Simulation summary

| Formula | Space group | Functional | Theoretical bandgap [eV] |
|---|---|---|---|
| monoclinic Rh₂CaBaO₈ | C2 | HSE06 hybrid DFT | 1.24 |
| rhombohedral Mn₂Mg₂S₃Te | R3m | HSE06 hybrid DFT | 1.86 |
| monoclinic NbHfSe₂Te₂ | Cm | r²SCAN+D3(BJ) | 0.00 |
| orthorhombic SnPb₂S₃ | Pmmn | WC | 0.00 |